First-principles data

Sb2S3, isolated sheet, biaxial strain ε_∥ = +2% | BLYP+D3 | ionization energy: 5.82 eV
In4TeSe2S, isolated sheet | HSE06 (remark: doubtful) | ionization energy: 6.25 eV
HfSn2Se6, sheet | revPBE | ionization energy: 5.63 eV
Mo2SeS3, isolated sheet | HSE06@PBE (remark: doubtful) | ionization energy: 5.67 eV
SnBiSbTe4, sheet, +1% uniaxial strain in its plane, at right angles to a shortest lattice vector | PBEsol | ionization energy: 5.11 eV
Zr2Se3S3, isolated sheet | r2SCAN (remark: doubtful) | ionization energy: 5.42 eV
Ga3TeSeS, sheet, +0.75% biaxial strain in its plane | PBEsol | ionization energy: 5.62 eV
ZrSnS4, isolated sheet, at the lattice parameters of TiSnS4 | PBE | ionization energy: 6.31 eV
Mo2SSe3, isolated sheet, in-plane uniaxial ε = +1%, ⊥ shortest lattice translation | PBE+rVV10L (remark: doubtful) | ionization energy: 5.33 eV
WS2, isolated sheet, biaxial strain ε_∥ = +1% | HSE06 | ionization energy: 6.12 eV
BiScSe2Te, isolated sheet | HSE06 | ionization energy: 6.23 eV
ZrSSe, isolated sheet, at the lattice parameters of PtSSe | rSCAN | ionization energy: 5.96 eV
InSbSeTe2, isolated sheet, at the lattice parameters of BiSbSeTe2 | PBE | ionization energy: 5.09 eV
CaH4MgO4, isolated sheet, at the lattice parameters of CaH4CdO4 | optB88-vdW | ionization energy: 5.06 eV
MnBi2Te4, isolated sheet | PBE+U | ionization energy: 4.85 eV
SnS, isolated sheet | PBE | ionization energy: 4.72 eV